r2SCAN gives Y5Ga3Ge (Cm) a volumetric mass density of 5.461 g cm⁻³, an average nearest-neighbor distance ⟨dNN⟩ of 2.821 angstrom, a unit-cell parameter a of 10.89 angstrom, a cell length b of 4.388 angstrom, a unit-cell parameter c of 9.957 angstrom and a β angle of the conventional unit cell of 111.9 °.